Computed values

RPBE//rev-vdW-DF2 predicts that the reaction 3 Ir(acac)(CO)2(g) + SiHCl3(g) + H2(g) → Ir3Si(s) + 3 CH3C(O)CHCCH2(g) + 3/2 CO2(g) + 9/2 CO(g) + 3 HCl(g) + 3/2 H2O(g) (acac: acetylacetonate) (remark: this method missed its lab check, putting depositions too far uphill) has a ΔEel for the reaction of 8.09 eV, a ΔrG at 200 °C, pi = 1 bar for every gas of 1.09 eV, a ΔrG at 300 °C, pi = 1 bar for every gas of -0.23 eV and a ΔrG at 400 °C, pi = 1 bar for every gas of -1.54 eV.
PBE0-D3(BJ) predicts that the gas-phase reaction [InMe]2 → 2 InMe has a dissociation enthalpy ΔH at 298 K of 39.9 kJ mol⁻¹ and a reaction entropy at 298 K and 1 bar of 118 J/(mol K).
r2SCAN with semicore states gives a Zn atom (bonded to 4 O at 1.95 to 2.02 Å) in amorphous In-Ga-Zn oxide (In:Ga:Zn = 2:1:2) (defect-free, quenched sample 3) (remark: such values missed their lab check; a learned potential made the glass; the sign means little, as η is near 1) a QCC C_Q for Zn-67 of -15.2 MHz.
rev-vdW-DF2//r2SCAN+rVV10 gives the reaction SiH3(nBu) → SiH2(nBu)* + H* (SiH3(nBu) = butylsilane) on a-Al2O3 with a surface OH coverage of 7.2 per nm² (1.11 nm² cell) (remark: not checked against measurements; one patch of a glass that a learned potential made; the product is barely a minimum; the slab has a lower form) a ΔE_rxn (separated reactants → adsorbed products) of 0.22 eV.
PBEsol + dilute-defect thermodynamics gives a silicon self-interstitial (Si_i) in cubic ruthenium monosilicide (RuSi) (space group #221) (Si-Si dumbbell on Si's site, oriented about ⟨02-1⟩) (remark: not checked against measurements) an effective formation energy at 300 °C in the stoichiometric crystal of 6.66 eV, an apparent activation energy of defect formation at 300 °C for a 0.2 at.% Ru excess of 7.51 eV and an apparent activation energy of defect formation at 300 °C for a 0.2 at.% Si excess of 5.82 eV.
DFT (r2SCAN) gives an O atom (bonded to 1 In, 1 Ga and 1 Zn; 2.85 Å from the defect) at an O vacancy (charge +2; the missing O was bonded to 1 In, 1 Ga and 2 Zn; nearest metals Ga at 1.9 Å, In at 2.1 Å, Zn at 2.5 Å, Zn at 2.5 Å and In at 3.7 Å) in amorphous InGaZnO4 (cooled at 3 K/ps) (remark: such values missed their lab check; a learned potential made the glass) a C_Q (e²qQ/h) of ¹⁷O of 4.95 MHz and an electric field gradient asymmetry parameter of 0.50.
RPBE + dilute-defect thermodynamics gives the hafnium vacancy (V_Hf) in orthorhombic AlHf (space group #63) (remark: not checked against measurements) an effective defect formation energy in the stoichiometric compound at low temperature of 2.72 eV.
r2SCAN+rVV10//rev-vdW-DF2 gives the H-elimination step cyclo[CH2CH2CH2CH2CH]* → cyclo[CH2CH2CH2CHCH]* + H* on an Mo(110) slab (remark: the same calculation in rev-vdW-DF2 missed its lab check) an activation energy (Ea) relative to the adsorbed reactant state of 0.23 eV.
DFT (r2SCAN) gives an In atom (bonded to 5 O; 2.60 Å from the defect) at interstitial H (charge -1; as a hydroxyl; nearest metals Ga at 2.4 Å, Ga at 2.4 Å, In at 2.6 Å, In at 2.6 Å and Ga at 3.0 Å) in amorphous 1:3:2 indium-gallium-zinc oxide (remark: such values missed their lab check, which had only other elements; a learned potential made the glass; it may ionize in a larger cell; metals trap two of the electrons, and in HSE06 such forms are almost never as stable as charge +1) a nuclear quadrupole interaction constant C_Q(¹¹⁵In) of 164 MHz and an electric field gradient asymmetry parameter of 0.22.
LC-ωPBE predicts that a •N≡Al2Ga center near the Si3N4 interface with polar Al0.25Ga0.75N surfaces (0.8 Å into the Al0.25Ga0.75N from interface 2, the N face, (000-1), of Al0.25Ga0.75N against Si3N4, total charge 0, reaction: N• + H2 → N-H + H) (remark: one path at one site in one model; the released atom ends up bonded, not free; the start is hardly a minimum; not checked against measurements) has an initial-state energy relative to the isolated neutral dangling bond and gas-phase H2 of 0.40 eV.
LAK ΔSCF on r2SCAN geometries gives a Zn atom (with a share of the trapped electrons; neighbours O at 1.90, 1.95 and 2.03 Å; nearest metal Zn at 2.58 Å; 2.61 Å from the defect) at an O vacancy holding one H (charge -1; as H on metal; the missing O was bonded to 2 Ga and 2 Zn; nearest metals Ga at 1.8 Å, Ga at 2.2 Å, Zn at 2.4 Å, Zn at 2.6 Å and Zn at 2.9 Å) in amorphous 1:3:6 indium-gallium-zinc oxide (remark: not checked against measurements; a learned potential made the glass; metals trap two of the electrons, and in HSE06 such forms are almost never as stable as charge +1; without the cell's charged background, about 0.2 eV higher per unit of positive charge) a Zn 2p BE shift vs. mean Zn BE of the defect-free film of -0.23 eV.
DFT (r2SCAN) gives fluorite CoSi2(110) with a flat, clean surface (primitive surface cell) (remark: not checked against measurements; the bare face reconstructs in a wider cell) an electron interband reflection coefficient of 0.31.
r2SCAN+rVV10//rev-vdW-DF2 gives SiF/RhSi(011) (MnP-type, Si-terminated, axes b < a < c) (remark: the same calculation in rev-vdW-DF2 missed its lab check) an energy of formation from HF(g), SiH4(g) and H2(g) of -1.86 eV.
r2SCAN-D4//rev-vdW-DF2 gives the sublimation Hf2(C6H15NSi)2(NMe2)4(s) → Hf2(C6H15NSi)2(NMe2)4(g) (C6H15NSi has SMILES CC(C)(C)[Si](C)(C)[N-2]) (molecular crystal, space group P21/c, 2 formula units per primitive cell) (remark: the same calculation in rev-vdW-DF2 missed its lab check on differences between like compounds) a static sublimation energy without vibrational contributions of 136.5 kJ mol⁻¹, a heat of sublimation at 298 K (approximated as static energy − 2RT) of 131.5 kJ mol⁻¹ and a D4 term of the sublimation energy excluding zero-point and thermal effects of 97.1 kJ mol⁻¹.
HSE06 ΔSCF on r2SCAN geometries gives a fluorine atom occupying a sulfur lattice site (F_S) in molybdenite (molybdenum disulfide) (space group #194) (2H polytype, at the measured lattice, charge +1, atom: S with 3 Mo at 2.38 to 2.41 Å, 4.2 Å from the defect) (remark: such values missed their lab check, which had only other elements) a S 2p binding energy shift with respect to the pristine bulk of 0.53 eV.
ωB97M-V//ωB97X-D3(BJ) predicts that gaseous MoCpCl2⁺ (cation of: dichloro(cyclopentadienyl)molybdenum) has a ground-state multiplicity of 3.
B3LYP-D4/C-PCM predicts that the first transition state in the aqueous cleavage of the Si-Si bond of Si(OH)3-SiH3 (a cluster model of silicon) by HF (2 further explicit waters, etchant at 1 mol/L, associative path; at this point: Si-F forms and 2 H transfers) has a length of the Si–Si bond to the leaving group of 2.347 Å, an abs(ν_imag) of 330 cm-1, a d(Si–F) of the forming bond of 1.882 Å and an angle between the forming bond and the leaving-group bond of 84 deg.
ωB97M(2)//PBE0-D3(BJ) gives the gas-phase reaction Zn(C2H5)(hfac) → Zn(C2H5) + hfac (hfac: hexafluoroacetylacetonate) (remark: not checked against measurements) a molar reaction enthalpy at 298 K of 437.0 kJ mol⁻¹.
TASK predicts that cubic AlCu2Ti (space group #225) (remark: not checked against measurements) has a ρλ at constant λ of 11.5 ×10⁻¹⁶ Ω m².
PBE0-D3(BJ)//ωB97X-D3(BJ) gives the product complex of the gas-phase protolysis Rh(cod)Cp + HI → Rh(cod)I + CpH (singlet; cod: 1,5-cyclooctadiene) (remark: not checked against measurements) an enthalpy relative to the separated reactants at 298 K of -39.8 kJ mol⁻¹.
ωB97M-V//ωB97X-D3(BJ) gives the gas-phase dissociation Mo(OH)3 → Mo(OH)2 + OH (remark: not checked against measurements) a ΔE_diss(0 K) of 4.45 eV.
r2SCAN+rVV10//rev-vdW-DF2 predicts that hfac* + H2O* → Hhfac* + OH* on Rh(111) (Hhfac: hexafluoroacetylacetone (enol), hfac: hexafluoroacetylacetonate) (remark: the same calculation in rev-vdW-DF2 missed its lab check; the saddle is mainly another motion than the bond's breaking; the slab's lower magnetic state isn't used) has an E_act vs. separately adsorbed reactants of 0.14 eV.
optB88-vdW//r2SCAN+rVV10 gives the reaction Ru(tmm)(CO)3 → Ru(tmm)(CO)2* + CO (Ru(tmm)(CO)3 = tricarbonyl(trimethylenemethane)ruthenium) at a full inhibitor layer of (dimethylamino)trimethylsilane (bound by SiMe3(NMe2) + H* → SiC3H9* + C2H7N; 2.5 per nm²), less one molecule per cell, on a-HfO2 with a surface OH coverage of 6.7 per nm² (1.19 nm² cell) (remark: not checked against measurements; an unconfirmed saddle; one patch of a glass that a learned potential made; the top may be a constrained point on the way into the layer) a ΔE‡ relative to the separated reactants of 0.95 eV, an activation energy from the adsorbed state of 1.91 eV and a transition-state energy difference between the inhibited and uninhibited surfaces (inhibited − uninhibited, each at its best site) of 0.37 eV.
RPBE on rescaled rev-vdW-DF2 geometries predicts that Ga in place of one Ta atom 1.3 Å below the Al-terminated Al3Ta(110) surface (Ga relaxes off the site) (remark: the same calculation in rev-vdW-DF2 missed its lab check on pure metals) has a formation energy of substitutional Ga at the Ta site relative to GaH3(g) − 3/2 H2(g) and Ta(s) of 0.28 eV and an E_segr from a like site at 4.0 Å depth to this site (negative if exothermic) of -0.49 eV.